Calculated properties

PBEsol predicts that the Hf2 S3(11-20) surface (R-3) (film thickness 9.1 Å) has a surface energy per unit area of 0.91 J m⁻².

r²SCAN predicts that the H1 K1 Pd1(100) surface (Cmcm) (film thickness 10.9 Å) has a surface energy per unit area of 0.36 J m⁻².